Crystal & Symmetry & Method & Result \\
\hline
Ti$_3$V$_3$Sn$_2$ & R32 & r2SCAN & E$_{form}$ -0.22 eV per atom \\
Li$_3$TaS$_4$ & P$\bar{4}$3m & G0W0@r2SCAN, before the exciton & calculated G0W0 band gap without excitonic effects 5.48 eV \\